1. CrIr2Pd (R-3m), (11-20)-oriented surface, film 5.4 angstroms in thickness: r²SCAN ⟨dNN⟩ 2.445 Å, extent of the slab's atomic coordinates along the surface normal 4.279 Å, minimum nearest-neighbour distance 2.241 Å
2. TiRuAl2 (F-43m), neutral Al vacancy (next to 4 Al and 4 Ti), 32-atom cell: PBEsol+DMFT largest long-lived d-shell local moment in the paramagnetic state 0.131 μB, largest instantaneous d-shell magnetic moment 1.612 μB
3. Sr2Ca (I4/mmm): BEEF-vdW N(E) within ~0.2 eV of EF 1.338 states/eV per atom
4. Mg2Zn3Se2Te3 (R3m): PBEsol V/N 27 Å³ per atom
5. Ge2Si5C (Cm), (010)-oriented surface, film 9.2 angstroms in thickness: PET-OMat-S (machine-learned potential) surface energy per unit area 0.9 J/m²
6. Sc4NbCo5 (P4/mmm), (101)-oriented surface, film 12.1 angstroms in thickness: HSE06 work function 3.6 eV
7. Ba3LaO4 (I4/mmm), (100)-oriented surface, film 8.0 angstroms in thickness: r2SCAN+D4 N(E) within ~0.2 eV of EF 0.436 states/eV per atom
8. Mg2PtPd3 (Cmmm), (100) surface, 4.0 Å film: r²SCAN (remark: doubtful) N(E) within ~0.2 eV of EF 0.614 states/eV per atom